With LDA, we obtain for BiSb (P2₁/m) a volume of 32 Å³ per atom.